| Formula | System | Method | Remark | Cl–N(surf) bond length [Å] | Height along the surface normal, measured from the adsorbate-free slab's topmost heavy atom [Å] |
|---|---|---|---|---|---|
| amine-functionalized monoclinic HfO$_2$(001) bearing 3.8 bridging NH$_2$ and 3.8 bridging OH groups per square nanometer | Cl atom (bonded to N of the surface) of reacted Cl2 (split into Cl (on Hf) and Cl (on N)), coverage 0.95 × 10¹⁴ cm⁻² | r²SCAN+rVV10 | the surface is metastable, as it has a lower form; other products may be lower | 1.74 | 1.6 |